Task: estimate the PET-OMAD-S (machine-learned potential) result for TiSiC2 [P3m1] (uniaxial [1-100] strain of +3%).
Answer: volume 11.8 Å³/atom

Q: What does PET-OMat-S (machine-learned potential) give for YSc2N3 [C2/m] (remark: without LO-TO splitting)?
A: The highest zone-center phonon frequency is 619 cm-1.

Task: estimate the DFT (PBEsol) result for Ti3VO8 [C222] (uniaxial [100] strain of -1%).
Answer: largest spin moment on one atom 0.841 μB, energy relative to the unstrained cell 0.580 meV/atom and uniaxial stress, positive in tension -1.619 GPa

Task: estimate the DFT (PBEsol) result for GeSi6 [R3m] (biaxially strained by +2% in the (0001) plane) (remark: doubtful: a label or description may not fit the structure that was computed).
Answer: mean electron effective mass 0.29 m_e

Q: What does DFT (PBE) give for KBiHf2O6 [Amm2] (biaxially strained by +2.4% in the (001) plane) (remark: doubtful)?
A: The energy relative to the unstrained cell is 13.97 meV/atom.

Task: estimate the DFT-LDA result for TiSiN2O [P21] ((001)-plane biaxial strain: +4.5%, cell clamped out of plane).
Answer: energy relative to the unstrained cell 49.60 meV/atom and mean in-plane stress, positive in tension 12.79 GPa

Task: estimate the DFT (PBEsol) result for Te [Pm-3m] (+1.5% biaxial strain in the (110) plane).
Answer: density 6.720 g/cm³, mean distance to the nearest neighbour 3.141 Å, shortest distance from Te to its first shell of neighbours 3.141 Å, longest distance from Te to its first shell of neighbours 3.199 Å and strain normal to the (110) plane -2.205 %
Measurements on unstrained Te (hexagonal-rhombohedral, P3121) find a density of 6.25 g/cm³.

Q: What does PET-MAD-S 1.6 (machine-learned potential) give for ordered W0.5Mo0.5O3 [P21] (biaxially strained by +1.6% in the (001) plane)?
A: The volume is 13.7 Å³/atom.

Task: estimate the r2SCAN meta-GGA result for ordered Sc0.625Al0.375N [R-3m].
Answer: lattice constant a 3.079 Å, lattice constant c 59.97 Å, density 4.228 g/cm³, mean distance to the nearest neighbour 2.153 Å, shortest distance from Sc to its first shell of neighbours 2.216 Å and longest distance from Sc to its first shell of neighbours 2.217 Å

Q: What does SevenNet-0 (machine-learned potential) give for VFeNi6 [Cmmm]?
A: The lowest optical phonon at the zone centre (negative if imaginary) is 112.6 cm⁻¹.

Q: What does DFT (PBE) give for SrIn2SbP [P63mc] (using the CaIn2SbP cell parameters)?
A: The bulk modulus is 52 GPa.

Q: What does MACE-MPA-0+D3(BJ) (machine-learned potential) give for phenacite-type germanium nitride?
A: The volume is 12.5 Å³/atom.

Task: estimate the PET-OMAD-S (machine-learned potential) result for GaB3N2P2 [Cm] (remark: doubtful: it includes the strain energy of another functional's geometry).
Answer: formation energy -0.26 eV/atom

Task: estimate the DFT (PBEsol) result for Pb2BiTaO6 [P4/mmm].
Answer: density of states at the Fermi level 0.194 states/eV per atom

Task: estimate the SCAN result for a two-dimensional structure of SnO2 (tin dioxide).
Answer: electron affinity 5.41 eV

Task: estimate the rev-vdW-DF2 result for HfMoN2 [P-6m2] (P = 10 GPa).
Answer: volume 10.6 Å³/atom

Q: What does PET-MAD-S 1.6 (machine-learned potential) give for ordered GaSb1.5P1.5As [Imm2]?
A: The formation energy is -0.05 eV/atom.

Q: What does DFT (PBE) give for YCr6Ga4Al2 [Immm]?
A: The largest spin moment on one atom is 0.000 μB.

Task: estimate the DFT (PBE) result for ordered ZnSe0.4Te0.6 [R3m] (biaxially strained by -1% in the (10-10) plane).
Answer: mean electron effective mass 0.08 m_e

Q: What does PW91 give for ordered GeS0.5Se0.5 [Cc]?
A: The hole mass (harmonic mean over directions) is 0.425 m_e.

Task: estimate the PET-OMat-S (machine-learned potential) result for KSc3VP4 [P-43m] (-1.2% biaxial strain in the (001) plane).
Answer: volume 27.3 Å³/atom

Task: estimate the HSE06@PBE result for SnF4 (tin(IV) fluoride) [I4/mmm] (biaxially strained by -1.6% in the (001) plane).
Answer: computed band gap 5.59 eV

Task: estimate the HSE06@PBE result for Ca2SbH [P-6m2] (P = 6 GPa).
Answer: computed band gap 2.10 eV

Task: estimate the r²SCAN+rVV10 result for MoReTe4 [P-6m2].
Answer: density of states within about 0.2 eV of the Fermi level 0.316 states/eV per atom, spin polarisation near the Fermi level 78.26 % and largest spin moment on one atom 1.011 μB

Task: estimate the SevenNet-0 (machine-learned potential) result for NaInO [F-43m].
Answer: formation energy -0.63 eV/atom

Q: What does HSE06 hybrid DFT give for a two-dimensional structure of ZnWO4 (zinc tungstate)?
A: The computed smallest direct gap is 5.264 eV.

Q: What does DFT (PBE) give for zinc-blende Sn0.5Ge0.5?
A: The shear modulus (Hill average) is 29.32 GPa, the Young's modulus (Hill average) is 72.63 GPa, the elastic constant C11 is 74.53 GPa, the elastic constant C12 is 32.16 GPa and the elastic constant C44 is 36.46 GPa.

Task: estimate the DFT (PBE) result for AgCrSSe [R3m].
Answer: volume 19.9 Å³/atom

Q: What does DFT (PBE) give for ordered NbAs0.25P0.75 [C2] (uniaxial [010] strain of +1.2%)?
A: The volume is 16.5 Å³/atom.

Q: What does r²SCAN+rVV10 give for ScInO3 [R3c] (using the InGaO3 cell parameters)?
A: The computed band gap is 4.00 eV.

Q: What does DFT (PBEsol) give for ordered Hf0.5Zr0.5SiO4 [Pmm2]?
A: The volume is 11.2 Å³/atom.

Q: What does r²SCAN+rVV10 give for ordered Zr0.5Ti0.5N [Cmmm]?
A: The density of states within about 0.4 eV of the Fermi level is 0.383 states/eV per atom.